We ran r2SCAN+D3(BJ) on LiLa5Si4 (Amm2) (remark: doubtful: it includes the strain energy of another functional's geometry) and found that its ΔH_f is -0.6 eV per atom. We ran DFT-r2SCAN on ordered Ge0.25Si0.75 (P3m1) and found that its computed max. energy gap near E_F is 0.761 eV and its computed energy gap between occupied and unoccupied states is 0.761 eV. When a neutral native sulfur interstitial in Hf4TaS6Te4 (P-3m1) (45-atom cell, from the pure elements) is calculated with rVV10, the formation enthalpy is 2.5 eV. We ran LAK on a (0001) slab of trigonal Te (11.9 Å film) and found that its valence band maximum below the vacuum level is 5.1 eV. Measurements on Te (P3121) find an ionisation energy of 4.9 eV (photoemission threshold). We ran DFT-PBE on AgCuAl2 (P-6m2) (remark: doubtful: it includes the strain energy of another functional's geometry) and found that its ΔH_f is -0.1 eV per atom. When a (001) film of CuAsS (about 11 Å thick, with Ag for the outermost As) is calculated with DFT-r2SCAN, the workfunction is 4.2 eV. When a (11-20) slab of CuPt-ordered GaP0.5As0.5 (R3m) (9.7 Å film) is calculated with HSE06@PBE, the conduction band minimum below the vacuum level is 4.1 eV. We ran r2SCAN+D3(BJ) on HfSnTe3S (Pm) and found that its lattice parameter a is 6.626 Å, its b-axis lattice constant is 3.858 Å and its lattice parameter c is 7.196 Å.